{"formula": "Ca2YS3", "sg": "P-3m1", "xc": "HSE", "bulk modulus B [GPa]": 72}